When the step (edge ∥ [010]) on the (100) surface (Al termination) of RuAl in No. 221 (vicinal (301), terrace width = 8.9 Å, step height = 1 layer, unreconstructed, minimum-energy edge termination (PBEsol, midpoint μ), CN_min = 6 (Al), Al excess vs bulk + terraces = 0.5 atoms/period) is calculated with RPBE on rescaled PBEsol geometries (remark: the same calculation in r2SCAN+rVV10 missed its lab check), the formation energy per step period at the center of the chemical potential range bounded by the pure elements is 887 meV, the step energy per unit length at chemical potentials midway between the pure-element limits is 293.6 meV/Å, the step formation energy per period in the Ru-rich limit (μ_Ru of pure Ru) is 1202 meV and the step formation energy per period in the Al-rich limit (μ_Al of pure Al) is 572 meV.
We ran LDA on rescaled PBEsol geometries on the step running along the [11̄0] direction on the (110) facet of NiAl in No. 221 (vicinal (5 5 1̄), terrace width = 14.3 Å, step height = 1 layer, unreconstructed, minimum-energy edge termination (PBEsol, midpoint μ), CN_min = 7 (Al), Al excess vs bulk + terraces = 0.5 atoms/period) (remark: the same calculation in r2SCAN+rVV10 missed its lab check) and found that its formation energy per step period at the center of the chemical potential range bounded by the pure elements is 439 meV, its step energy per unit length at chemical potentials midway between the pure-element limits is 109.4 meV/Å, its step formation energy per period in the Ni-rich limit (μ_Ni of pure Ni) is 794 meV and its step formation energy per period in the Al-rich limit (μ_Al of pure Al) is 84 meV.
We ran r2SCAN+rVV10 on rescaled PBEsol geometries on the step running along the [001] direction on the (110) facet of Cu in No. 225 (non-reconstructed (650) vicinal slab, 1 ML step height, 13.9 Å terrace width) (remark: this method missed its lab check) and found that its E_step per period along the step is 171 meV and its step line energy is 47.8 meV/Å.
When the alternating A- and B-type close-packed steps on the (0001) surface of Ru in No. 194 (average of the two alternating single-layer steps on the unreconstructed stepped (011̄4) surface with 4.7 Å wide terraces) is calculated with r2SCAN+rVV10 on rescaled PBEsol geometries (remark: this method missed its lab check), the E_step per period along the step is 640 meV and the step line energy is 236.8 meV/Å.